Computed values

## rhombohedral Pb2ZrTiO6 in R3m, #160, Sb substitutional on Zr
r²SCAN results
remark: this charge state isn't settled
antimony Bader net charge at a total defect charge of -1: 2.07 e

## wurtzite ZnO, Sb substitutional on Zn
r²SCAN results
antimony Bader net charge at a total defect charge of +3: 2.80 e
antimony Bader net charge at a total defect charge of +2: 2.38 e
antimony Bader net charge at a total defect charge of +1: 1.98 e